Simulation summary

supported Mo_3 cluster on the θ-TaN(0001) surface with a complete NH layer in the next N positions, minimum-energy surface-parallel geometry
functional: PBEsol
remark: an idealized termination
r_min(Mo-Mo) within the cluster: 2.15 Å
nearest-neighbor distance to a surface N atom: 2.08 Å
cluster charge by Bader (QTAIM) partitioning: 1.43 e
net Hirshfeld spin moment of the cluster: 2.4 μB
binding energy of the cluster to the surface, relative to the free cluster in the same frozen geometry (positive if bound): 3.68 eV

clean TiN(100) surface with an adsorbed Mo_5 cluster, most stable structure that is 3D or stands on the surface
functional: r2SCAN+rVV10
remark: the program warned about an electronic state
r_min(Mo-Mo) within the cluster: 2.46 Å
nearest-neighbor distance to a surface N atom: 2.02 Å
cluster charge by Bader (QTAIM) partitioning: 0.33 e
net Hirshfeld spin moment of the cluster: 0.0 μB
binding energy of the cluster to the surface, relative to the free cluster in the same frozen geometry (positive if bound): 10.22 eV

supported Mo_3 cluster on bare m-HfO2(-111), most stable structure that is 3D or stands on the surface
functional: r2SCAN+rVV10
r_min(Mo-Mo) within the cluster: 2.15 Å
nearest-neighbor distance to a surface O atom: 2.09 Å
cluster charge by Bader (QTAIM) partitioning: 0.42 e
net Hirshfeld spin moment of the cluster: 0.1 μB
binding energy of the cluster to the surface, relative to the free cluster in the same frozen geometry (positive if bound): 3.77 eV

6-atom Mo cluster on clean W2N(001) in the tetragonal β-Mo2N structure type, minimum-energy surface-parallel geometry
functional: PBEsol
remark: the surface is metastable, as it has a lower form
r_min(Mo-Mo) within the cluster: 2.48 Å
nearest-neighbor distance to a surface N atom: 2.00 Å
cluster charge by Bader (QTAIM) partitioning: 0.32 e
net Hirshfeld spin moment of the cluster: 0.0 μB
binding energy of the cluster to the surface, relative to the free cluster in the same frozen geometry (positive if bound): 24.02 eV

a 4-atom Mo cluster on α-cristobalite SiO2(101) with 4.9 Cl per nm², lowest flat-lying form
functional: r2SCAN+rVV10
remark: the flat form may be barely stable, or a saddle
r_min(Mo-Mo) within the cluster: 2.06 Å
nearest-neighbor distance to a surface Cl atom: 2.78 Å
cluster charge by Bader (QTAIM) partitioning: 0.14 e
net Hirshfeld spin moment of the cluster: 0.0 μB
binding energy of the cluster to the surface, relative to the free cluster in the same frozen geometry (positive if bound): 0.77 eV

a 6-atom Mo cluster on monolayer WS2, lowest flat-lying form
functional: r2SCAN+rVV10
remark: the program warned about an electronic state
r_min(Mo-Mo) within the cluster: 2.13 Å
nearest-neighbor distance to a surface S atom: 2.39 Å
cluster charge by Bader (QTAIM) partitioning: 1.39 e
net Hirshfeld spin moment of the cluster: 1.6 μB
binding energy of the cluster to the surface, relative to the free cluster in the same frozen geometry (positive if bound): 4.26 eV

4-atom Mo cluster on the hydroxylated α-Al2O3(0001) surface (bridging OH density 15.3 nm⁻²), minimum-energy surface-parallel geometry
functional: r2SCAN+rVV10
remark: the flat form isn't level
r_min(Mo-Mo) within the cluster: 2.25 Å
nearest-neighbor distance to a surface O atom: 2.22 Å
cluster charge by Bader (QTAIM) partitioning: 0.24 e
net Hirshfeld spin moment of the cluster: 0.1 μB
binding energy of the cluster to the surface, relative to the free cluster in the same frozen geometry (positive if bound): 2.36 eV